reduced-density amorphous InGaZnO4 (ρ = 5.53 g cm⁻³), O atom (of a hydroxyl; neighbours Zn at 2.05 Å (which has 4 O), In at 2.16 Å (6 O), In at 2.57 Å (6 O); H at 0.968 Å; 0.97 Å from the defect) at interstitial H (charge +1; as a hydroxyl; nearest metals Zn at 2.4 Å, In at 2.6 Å, In at 2.7 Å, Ga at 2.9 Å and In at 3.4 Å), spectrum broadened by 1 eV, photon energies calibrated using the experimental ZnO peak / r²SCAN with half a core hole (remark: not checked against measurements; a learned potential made the glass; includes a lasting rearrangement of the glass) / cross section at the 1st of 3 maxima in the O K-edge NEXAFS spectrum: 1.12 Mb / cross section at the 2nd of 3 maxima in the O K-edge NEXAFS: 0.79 Mb / oxygen K-edge X-ray absorption cross section at peak 3 of 3: 0.96 Mb